DFT results

Crystal & Functional & Step-descent barrier [eV] & log10(island count per cm2) & Bare seed fraction at 1 ML [%] & Atoms embedded in the seed layer by exchange [%] \\
\hline
Au on Pd(100) at −2% strain, at 370 K and 0.2 ML/s & VASP (PBE) & 0.488 & 12.30 & 1.51 & 0.0 \\
copper deposited on the (100) surface of rhodium at 400 K and 2 monolayers per second & VASP (PBE) & 0.402 & 12.75 & 7.11 & 0.0 \\